DFT results

pair of bare Cu(111) and, as its reference, amorphous SiO2 with 4.1 OH/nm², initial uptake of tetrakis(dimethylamido)zirconium after the inhibitor (dimethylamino)trimethylsilane (100 Pa; a full layer wherever it stays), partial pressure of the precursor: 10 Pa | transition-state theory on optB88-vdW//r2SCAN+rVV10 (no better than guessing on published processes) (remark: r2SCAN+rVV10 missed its lab check on sticking probabilities; first steps on ideal surfaces, not a film's selectivity; one patch of a glass that a learned potential made; the slab has a lower form; this approach missed its lab check on selectivity; uptake on Cu(111) may be too high; uptake on SiO2 may be too high) | log10 of the ratio of the uptake rate on Cu(111) to that on SiO2 at 150 °C 17.6 | log10 of the ratio of the uptake rate on Cu(111) to that on SiO2 at 250 °C 16.1
a-In-Ga-Zn-O (In:Ga:Zn = 3:2:1) containing an H_i defect, 174-atom supercell, sample 5 | HISS (remark: a learned potential made the glass; the activation energy is too high, to judge by measurements) | effective long-range hopping barrier with the deepest site as energy zero, charge +1 1.20 eV
Al2Pd (No. 225) | PBEsol + Boltzmann transport with electron-phonon scattering (remark: the same calculation in r2SCAN missed its lab check on Hall coefficients for a constant mean free path) | weak-field ordinary Hall coefficient at 295 K 0.770 ×10⁻¹⁰ m³/C | μ_Hall (T = 295 K, e-ph scattering only) 13 cm²/Vs
(0001) surface of α-quartz (SiO2) with 9.7 geminal silanol groups per nm², surface O atom (bonded to Si, and to O of the adsorbate; 1.8 Å below the adsorbate-free surface's top heavy atom) beside adsorbed atomic O, coverage 0.70 × 10¹⁴ cm⁻² | r2SCAN+rVV10 (remark: at best metastable, as a reacted form is lower; a bond of the surface opens) | bonded O–Si distance 1.66 angstrom | O–O bond length to the adsorbate 1.49 angstrom
bare (110)-oriented molybdenum surface, C atom (in C5H5Co; bonded to H, 2 C and Co; one of 5 alike) of the adsorbed product of the step Co(C5H5)(CO)* → Co(C5H5)* + CO* (earlier: CoCp(CO)2 dissociates at its bond to CO), coverage 0.89 × 10¹⁴ cm⁻² | r2SCAN+rVV10 (remark: the product may have lower forms) | bonded C–H distance 1.08 angstrom | shortest C–C bond length 1.42 angstrom | d_max(C–C) 1.43 angstrom | bonded C–Co distance 2.10 angstrom | height along the surface normal, measured from the adsorbate-free slab's topmost heavy atom 3.4 angstrom
single W adatom on Cl-covered Ru(0001) (θ_Cl = 0.25 ML) | r2SCAN+rVV10 (remark: this method missed its lab check on metal adatoms; the adatom is metastable, as it's lower once it enters or rearranges the surface; the slab's magnetism may be an artefact; the added element's arrangement is assumed) | ΔE_ads from the free atom (negative = exothermic) -7.156 eV
gas-phase ion-pair formation e⁻ + i-C3F7OCH3 → CF3CF(O)CF3⁻ + CH3⁺ + e⁻, parent molecule: heptafluoroisopropyl methyl ether | B2GP-PLYP-D3(BJ)//ωB97X-D3(BJ) (remark: not checked against measurements) | 0 K thermochemical limit for the reaction 9.09 eV
WC-type tantalum(III) nitride, Al substitutional on Ta | GGA-PBEsol (remark: not checked against measurements) | relaxation volume -1.9 Å³ | rate of change of formation energy with (001) in-plane biaxial tensile strain 75 meV/% | strain coefficient of the formation energy for uniaxial stress along [100], tension positive 26 meV/%
hydrogen-terminated silicon (110) with one Si-H bond per top-layer atom, etch step (*Si)SiH3 + H(g) → *Si• + SiH4(g) (H• breaking the last Si-Si back bond; once the site has reacted with 2 H2), 1.25 nm² surface cell | HSE06-D3(BJ)//r2SCAN+rVV10 (remark: its k-points omit Γ, so the gap may be too wide; may include the relief of strain in an etched pit) | calculated HOMO–LUMO gap of the thin slab after the step (including surface states, any gaseous product removed) 1.45 eV | top of the slab's occupied states relative to vacuum at the end of the step, with any evolved gas removed -5.11 eV | vacuum-referenced energy of the slab's lowest unoccupied state after reaction and desorption of any volatile product -3.66 eV
the gas-phase dissociative ionization e⁻ + ZnH(OH) → ZnH + OH⁺ + 2 e⁻ | PBE0-D3(BJ)//ωB97X-D3(BJ) (remark: not checked against measurements) | 0 K thermochemical limit for the reaction 17.14 eV
t-HfO2 (space group P42/nmc) with 6.25% W on the cation sublattice and 3.12% compensating cation vacancies per cation site, relaxed lattice parameters and positions (zero stress), one Hf29W2O64 SQS, no configurational averaging | DFT-LDA (remark: the same calculation in r2SCAN+rVV10 missed its lab check; the tetragonal cell is distorted, and is tetragonal only on average) | energy above the polar orthorhombic phase (Pca2_1) 33.0 meV per formula unit
gas-phase reaction AlCl3(OH2) → AlCl3 + H2O | a collision-limit estimate on PBE0-D3(BJ) (remark: not checked against measurements) | log10 of an upper bound on the high-pressure rate constant in s⁻¹ at 200 °C 4.5 | log10 of an upper bound on the high-pressure rate constant in s⁻¹ at 300 °C 6.6 | log10 of an upper bound on the high-pressure rate constant in s⁻¹ at 400 °C 8.0
an O vacancy near the interface of amorphous ZrO2 on amorphous SiO2, 0.3 Å into the amorphous ZrO2 from interface 1, total charge 0, reaction: the O vacancy + H2 → 2 H on its cations | r²SCAN (remark: one path at one site in one model; the H2 is bound to the site; may include a change elsewhere in the stack; the reactants have a lower arrangement; not checked against measurements) | ΔE_IS vs. neutral site + H2(g) 0.46 eV
Hf3Al3C5 (P63/mmc), r2SCAN structure | LAK | a-axis ρ₀λ figure of merit in the constant-mean-free-path approximation 22.3 ×10⁻¹⁶ Ω m² | ρ₀λ product along c (constant mean free path approximation) 1690 ×10⁻¹⁶ Ω m² | ρλ product (constant mean free path, from the direction-averaged conductivity) 33.2 ×10⁻¹⁶ Ω m²
SiClCH3* → CH3* + SiCl* on Cu(111) | optB88-vdW//rev-vdW-DF2 (remark: the same calculation in rev-vdW-DF2 missed its lab check) | forward barrier E_a,fwd, referenced to the adsorbed reactant 1.26 eV
isolated neutral Br–Hf diatomic system, ΔE = E_pair − ΣE_atom, lowest electronic state identified | scalar-relativistic Hartree-Fock (remark: not checked against measurements; lacks spin-orbit coupling, which matters here) | interatomic potential at 1.1 Å 135.3 eV | interatomic potential at 1.2 Å 89.80 eV | interatomic potential at 1.3 Å 60.35 eV | interatomic potential at 1.4 Å 40.28 eV | interatomic potential at 1.5 Å 26.28 eV | interatomic potential at 1.6 Å 16.66 eV
a-Si4O5N2, one triplet O2 molecule, min.-energy site, 1 cell, d(center–nearest atom) = 2.77 Å in pristine glass, min. contact d(O···O) = 2.81 Å | rev-vdW-DF2 on r2SCAN+rVV10 geometries (remark: not checked against measurements; a learned potential made the glass; the search can miss sites where the gas takes an electron or reacts) | E(host + dissolved gas) − E(host) − E(free gas) -0.12 eV
bilayer of WSSe (S-W-Se from the bottom) on MoSSe (Se-Mo-S from the bottom) in AbA CbC stacking, site order bottom to top, uppercase = anion, coherently strained layers | HSE06 on r2SCAN+rVV10 geometries (remark: not checked against measurements) | calculated band gap E_g 1.38 eV
bare (0001)-oriented cobalt surface, C atom (bonded to 3 H and S) of intact adsorbed MeSH, coverage 1.19 × 10¹⁴ cm⁻² | r2SCAN ΔSCF on r2SCAN+rVV10 geometries (remark: its lab check passed, but had no case like this; at best metastable, as a reacted form is lower) | C 1s XPS peak position on a Fermi-referenced binding-energy scale calibrated with one measured line 285.08 eV
asymmetric 43.1° grain boundary (3 -15 5)/(13 -9 3) (Σ37) in fluorite CoSi2 | r²SCAN (remark: not checked against measurements) | GB energy 1.24 J/m²
amorphous In2O3, In atom (with a share of the trapped electrons; neighbours O at 2.19, 2.21, 2.32, 2.36 and 2.38 Å; nearest metal In at 2.89 Å; 3.18 Å from the defect) at interstitial H (charge -1; as a hydroxyl; nearest metals In at 2.7 Å, In at 2.7 Å, In at 2.8 Å, In at 3.0 Å and In at 3.1 Å) | LAK on r2SCAN geometries (remark: such values missed their lab check, which had only other elements; a learned potential made the glass; it may ionize in a larger cell; metals trap two of the electrons, and in HSE06 such forms are almost never as stable as charge +1) | nuclear quadrupole interaction constant C_Q(¹¹⁵In) -261 MHz | η (EFG) 0.54
anatase TiO2:Mg,F (1 Mg replacing Ti, 2 F replacing O, 16-formula-unit cell), stress-free C2 structure, lowest-energy arrangement identified, parent anatase axes, a ≤ b | DFT-LDA (remark: the same calculation in r2SCAN+rVV10 missed its lab check) | frequency of the soft mode polarized along a 254 1/cm | soft-mode wavenumber along b 254 1/cm | soft-mode frequency ω_s in the c direction 337 1/cm | soft-mode dielectric strength normalised to the sum over all polar phonons (E ∥ a) 0.12 | relative contribution of the soft mode to the lattice dielectric constant along b 0.12 | soft-mode fraction of the ionic dielectric constant along c 0.55
reaction Rh(EtCp)(cod)(g) + 9/2 CH3CH(CH3)OH(g) → Rh(s) + 9/2 CH3C(CH3)O(g) + 15/2 C2H4(g), cod: 1,5-cyclooctadiene | optB88-vdW//rev-vdW-DF2 (remark: this method missed its lab check, putting depositions too far uphill) | reaction energy (electronic) 5.49 eV | ΔG_rxn (200 °C, each gas at 1 bar) -1.08 eV | ΔG_rxn (300 °C, each gas at 1 bar) -2.29 eV | ΔG_rxn (400 °C, each gas at 1 bar) -3.48 eV
vacuum-separated HfO2 (011) slab containing 8 cation layers and constructed from the monoclinic structure (space group P21/c), adsorbate density 3 NH3/37 Å² on each face | LDA on r2SCAN+rVV10 geometries (remark: not checked against measurements) | γ_surf (mean of both faces, relative to the crystal and free NH3 at 0 K) -0.02 J/m² | energy with respect to the bulk monoclinic (P21/c) phase and isolated NH3 at 0 K -5.8 meV per cation | mean NH3 uptake energy per molecule, relative to the adsorbate-free film (negative if downhill) -1.436 eV
gas-phase ion-pair formation e⁻ + WO(OMe) → W(OMe)⁺ + O⁻ + e⁻ | B2GP-PLYP-D3(BJ)//ωB97X-D3(BJ) (remark: not checked against measurements) | 0 K thermochemical limit for the reaction 13.46 eV
InGaZnO4 in a low-density amorphous state at 5.53 g/cm³, Zn atom (neighbours O at 1.87, 1.95 and 2.19 Å; H at 1.69 Å; nearest metal Ga at 2.91 Å; 1.69 Å from the defect) at an O vacancy holding one H (charge -1; as H on metal; the missing O was bonded to 1 Ga and 3 Zn; nearest metals Zn at 2.0 Å, Ga at 2.2 Å, Zn at 2.5 Å, Zn at 2.5 Å and Zn at 2.7 Å) | HSE06 ΔSCF on r2SCAN geometries (remark: not checked against measurements; a learned potential made the glass; it may ionize in a larger cell; metals trap two of the electrons, and in HSE06 such forms are almost never as stable as charge +1; without the cell's charged background, about 0.2 eV higher per unit of positive charge) | XPS chemical shift ΔE_b of the Zn 2p level relative to its mean in the defect-free film 0.45 eV
Co single atom on pristine 1H-phase MoSe2 monolayer, free-standing, adsorption geometry, 81-atom sheet under periodic boundary conditions | r2SCAN+rVV10 | absolute HOMO level on the vacuum scale, atom side -4.62 eV | lowest unoccupied level relative to vacuum on the atom side -3.98 eV
clean MgO(100), surface Mg atom (bonded to 5 O; 2.2 Å below the adsorbate-free surface's top heavy atom) beside the adsorbed product of the step SiMe3(NMe2) → SiMe3* + NMe2*, coverage 0.71 × 10¹⁴ cm⁻² | r2SCAN+rVV10 (remark: the product may have lower forms) | minimum bond distance r_min(Mg–O) 2.03 angstrom | max. Mg-O bond distance 2.08 angstrom
substitutional Si at the Ir site 4.4 Å below the Al/Ir-terminated IrAl(110) surface | r2SCAN+rVV10 on rescaled rev-vdW-DF2 geometries (remark: the same calculation in rev-vdW-DF2 missed its lab check on pure metals) | formation energy of substitutional Si on the Ir site (referenced to the elemental solids) 3.30 eV
perovskite SrTiO3:Ba (1 Ba_Sr per 4 f.u.), (001) film at +1% biaxial strain, space group Pmm2 | r2SCAN+rVV10 (remark: not checked against measurements; for one orientation of the dopants) | Sr effective coordination number 11.8 | maximum Sr displacement from the ideal position 0.12 angstrom | avg. bond distance for Ti 1.949 angstrom | d_min of Ti bonds 1.877 angstrom | Ti effective coordination number 5.6 | maximum Ti displacement from the ideal position 0.14 angstrom
BHF2 adsorbate on W(110) | rev-vdW-DF2 | closest F(ads)–W(surf) contact 2.42 angstrom | closest B(ads)–W(surf) contact 2.29 angstrom | closest H(ads)–W(surf) contact 1.91 angstrom | intra-adsorbate F–B bond length 1.41 angstrom | intra-adsorbate B–H bond length 1.33 angstrom
amorphous multicomponent oxide with In, Ga and Zn cations in a mole ratio of 2:1:2, O atom (bonded to 1 In, 1 Ga and 2 Zn at 1.88 to 2.16 Å), defect-free quenched configuration #4 | LAK on r2SCAN geometries (remark: such values missed their lab check; a learned potential made the glass) | ¹⁷O QCC (C_Q) 1.76 MHz